| Compound | Symmetry | System | Method | Remark | Result |
|---|---|---|---|---|---|
| SnSi5 | Imm2 | at 0.5 GPa | optB86b-vdW | - | direction-averaged hole mass m_h (harmonic mean) 0.192 m_0 |
| Sr2ZnN2 | I4/mmm | -1% biaxial strain in the (100) plane | DFT (LDA) | doubtful | direction-averaged hole mass m_h (harmonic mean) 0.689 m_0 |
| trigonal In2AlP2As | P3m1, no. 156 | - | r2SCAN+D4 | - | direction-averaged hole mass m_h (harmonic mean) 0.198 m_0 |
| TiC2O6 | C2 | - | DFT-PBE | doubtful | direction-averaged hole mass m_h (harmonic mean) 2.495 m_0 |
| BaSrTi2O6 | Fm-3m | -0.75% uniaxial strain along [111] | DFT-PBEsol | doubtful | direction-averaged hole mass m_h (harmonic mean) 1.132 m_0 |
| trigonal MgAl2SiO6 | P-3m1, no. 164 | -3% (0001) biaxial strain | PBE+D3(BJ) | - | direction-averaged hole mass m_h (harmonic mean) 1.205 m_0; strain-induced change in total energy 26.22 meV atom⁻¹; direction-averaged in-plane stress σ_ip (positive for tension) -14.43 GPa |
| LiNbO3-type MnTiO3 | - | under an applied pressure of 8 GPa | BLYP | doubtful | direction-averaged hole mass m_h (harmonic mean) 4.591 m_0 |
| orthorhombic ordered Hf0.75Ti0.25O2 | Amm2, no. 38 | in the unit cell of Hf3ZrO8 | DFT (LDA) | doubtful | direction-averaged hole mass m_h (harmonic mean) 1.510 m_0 |
| Li6NAs | P-6m2 | - | WC | doubtful: the gap is so narrow that the bands may be inverted | direction-averaged hole mass m_h (harmonic mean) 0.429 m_0 |
| tetragonal KLaBiTaO6 | P4mm, no. 99 | - | AM05 | - | direction-averaged hole mass m_h (harmonic mean) 0.851 m_0 |
| rhombohedral Al4C3 | - | - | WC | - | direction-averaged hole mass m_h (harmonic mean) 0.731 m_0 |
| rhombohedral ordered ZnSn0.5Ge0.5O3 | R3, no. 146 | +0.75% (0001) biaxial strain | DFT-r2SCAN | - | direction-averaged hole mass m_h (harmonic mean) 2.559 m_0; strain-induced change in total energy 1.483 meV atom⁻¹; direction-averaged in-plane stress σ_ip (positive for tension) 3.164 GPa |
| WMoSe2Te2 | P3m1 | -0.75% uniaxial strain along [11-20] | rev-vdW-DF2 | - | direction-averaged hole mass m_h (harmonic mean) 1.214 m_0; strain-induced change in total energy 0.632 meV atom⁻¹; uniaxial stress (+ tensile, − compressive) -1.129 GPa |
| trigonal Na2BaMgPNO8 | P3, no. 143 | - | WC | doubtful | direction-averaged hole mass m_h (harmonic mean) 3.089 m_0 |
| ilmenite-type ZnTiO3 | R-3, no. 148 | - | DFT-PBEsol | - | direction-averaged hole mass m_h (harmonic mean) 1.424 m_0 |
| orthorhombic ordered Hf0.5Ti0.5O2 | Pmc2_1, no. 26 | -0.75% (100) biaxial strain | DFT-r2SCAN | - | direction-averaged hole mass m_h (harmonic mean) 3.842 m_0; strain-induced change in total energy 0.353 meV atom⁻¹; direction-averaged in-plane stress σ_ip (positive for tension) -0.418 GPa |
| hexagonal Mg2PCl | P-6m2, no. 187 | - | DFT-r2SCAN | doubtful | direction-averaged hole mass m_h (harmonic mean) 0.709 m_0 |
| trigonal BaLi2S2 | P-3m1, no. 164 | - | r2SCAN+D3(BJ) | - | direction-averaged hole mass m_h (harmonic mean) 0.692 m_0 |
| cubic CaMgGe | F-43m, no. 216 | - | DFT (LDA) | doubtful | direction-averaged hole mass m_h (harmonic mean) 1.169 m_0 |
| trigonal ordered In0.5Al0.5Sb | P3m1, no. 156 | - | MS2 | - | direction-averaged hole mass m_h (harmonic mean) 0.147 m_0 |
| TiSiO4 | P2 | - | AM05 | doubtful | direction-averaged hole mass m_h (harmonic mean) 2.165 m_0 |
| trigonal MgZn2Se3 | P3m1, no. 156 | - | DFT (LDA) | - | direction-averaged hole mass m_h (harmonic mean) 0.255 m_0; VRH shear modulus G 24.27 GPa; E_Hill 64.37 GPa; C11 102.2 GPa; C12 45.81 GPa |
| MgSiO3 | Pbcn | +2.4% biaxial strain in the (001) plane | DFT (LDA) | - | direction-averaged hole mass m_h (harmonic mean) 2.442 m_0; strain-induced change in total energy 8.637 meV atom⁻¹; direction-averaged in-plane stress σ_ip (positive for tension) 5.572 GPa |
| orthorhombic BaPbTi2O6 | Amm2, no. 38 | -0.75% (001) biaxial strain | DFT-PBE | doubtful | direction-averaged hole mass m_h (harmonic mean) 1.458 m_0 |